crystal & symmetry & method & result \\
\hline
Hf2Ta5Co6 & R-3m & r²SCAN & 5d orbital population per Hf atom (occupied states) 3.2; occupied Hf 5d band center relative to the Fermi level -2.22 eV; 5d orbital population per Ta atom (occupied states) 4.1; occupied Ta 5d band center relative to the Fermi level -2.43 eV; 3d orbital population per Co atom (occupied states) 7.8; occupied Co 3d band center relative to the Fermi level -2.27 eV \\
rhombohedral Cs$_2$PaU$_3$O$_{12}$ & R$\bar{3}$m & r²SCAN & 6d orbital population per U atom (occupied states) 1.6; occupied U 6d band center relative to the Fermi level -4.96 eV; 5f orbital population per U atom (occupied states) 2.5; occupied U 5f band center relative to the Fermi level -3.39 eV; 2p orbital population per O atom (occupied states) 4.6; occupied O 2p band center relative to the Fermi level -3.87 eV \\
orthorhombic La$_2$RhSi$_3$ & Fmmm & r²SCAN & 3p orbital population per Si atom (occupied states) 2.9; occupied Si 3p band center relative to the Fermi level -3.02 eV \\
La2IrGe3 & Pmm2 & r²SCAN & 4s orbital population per Ge atom (occupied states) 1.3; occupied Ge 4s band center relative to the Fermi level -8.85 eV; 4p orbital population per Ge atom (occupied states) 2.8; occupied Ge 4p band center relative to the Fermi level -3.02 eV \\
C18H16N2S2 & P-1 & r²SCAN+rVV10 & 3p orbital population per S atom (occupied states) 3.9; barycentre of the filled part of the S 3p band referenced to the valence band edge E$_v$ -3.02 eV \\
monoclinic Fe$_2$InI$_8$ & Cm & r²SCAN+U+rVV10 & 3d orbital population per Fe atom (occupied states) 6.2; barycentre of the filled part of the Fe 3d band referenced to the valence band edge E$_v$ -4.83 eV; 5s orbital population per In atom (occupied states) 1.1; barycentre of the filled part of the In 5s band referenced to the valence band edge E$_v$ -5.93 eV; 5p orbital population per In atom (occupied states) 1.7; 5p orbital population per I atom (occupied states) 5.3 \\
monoclinic Ba$_2$Ga$_4$Al & P2$_1$/m & r²SCAN & 5p orbital population per Ba atom (occupied states) 5.9; occupied Ba 5p band center relative to the Fermi level -13.68 eV; 4s orbital population per Ga atom (occupied states) 1.2; occupied Ga 4s band center relative to the Fermi level -6.07 eV; 4p orbital population per Ga atom (occupied states) 2.4; occupied Ga 4p band center relative to the Fermi level -2.53 eV \\
monoclinic LiAlAs$_2$O$_7$ & C2 & r²SCAN & 2p orbital population per O atom (occupied states) 5.0; barycentre of the filled part of the O 2p band referenced to the valence band edge E$_v$ -2.47 eV \\
cubic Ra$_2$AmOsO$_6$ & Fm$\bar{3}$m & r²SCAN & 2p orbital population per O atom (occupied states) 5.0; occupied O 2p band center relative to the Fermi level -4.07 eV \\
tetragonal Sn$_2$OF$_2$ & P4$_2$/nmc & r²SCAN & 2p orbital population per F atom (occupied states) 5.6; barycentre of the filled part of the F 2p band referenced to the valence band edge E$_v$ -4.95 eV \\
monoclinic Rb$_3$Ba$_2$PaO$_6$ & C2/m & r²SCAN & 4p orbital population per Rb atom (occupied states) 6.0; barycentre of the filled part of the Rb 4p band referenced to the valence band edge E$_v$ -10.28 eV; 5p orbital population per Ba atom (occupied states) 5.9; barycentre of the filled part of the Ba 5p band referenced to the valence band edge E$_v$ -10.77 eV; 6d orbital population per Pa atom (occupied states) 1.8; barycentre of the filled part of the Pa 6d band referenced to the valence band edge E$_v$ -2.04 eV \\
monoclinic Rb$_2$UPuS$_4$ & P2/m & r²SCAN+rVV10 & 5f orbital population per Pu atom (occupied states) 5.3; occupied Pu 5f band center relative to the Fermi level -1.18 eV; 3p orbital population per S atom (occupied states) 4.7; occupied S 3p band center relative to the Fermi level -3.69 eV \\
orthorhombic ScAuGe & Pnma & r²SCAN & 3d orbital population per Sc atom (occupied states) 1.9; occupied Sc 3d band center relative to the Fermi level -2.43 eV; 5d orbital population per Au atom (occupied states) 9.6; occupied Au 5d band center relative to the Fermi level -5.66 eV; 4s orbital population per Ge atom (occupied states) 1.5; occupied Ge 4s band center relative to the Fermi level -9.46 eV \\
Y3Co7Ga2 & R-3m & r²SCAN & 4p orbital population per Ga atom (occupied states) 2.5; occupied Ga 4p band center relative to the Fermi level -3.45 eV \\
tetragonal Ni$_2$MnIn & I4/mmm & r²SCAN & 3d orbital population per Ni atom (occupied states) 8.9; occupied Ni 3d band center relative to the Fermi level -2.19 eV; 3d orbital population per Mn atom (occupied states) 5.6; occupied Mn 3d band center relative to the Fermi level -3.06 eV; 5s orbital population per In atom (occupied states) 1.3; occupied In 5s band center relative to the Fermi level -6.94 eV \\
trigonal YbRe$_2$O$_8$ & P$\bar{3}$m1 & r²SCAN+rVV10 & 5d orbital population per Yb atom (occupied states) 0.9; barycentre of the filled part of the Yb 5d band referenced to the valence band edge E$_v$ -6.79 eV; 4f orbital population per Yb atom (occupied states) 13.6; barycentre of the filled part of the Yb 4f band referenced to the valence band edge E$_v$ -0.09 eV; 5d orbital population per Re atom (occupied states) 3.9; barycentre of the filled part of the Re 5d band referenced to the valence band edge E$_v$ -7.95 eV \\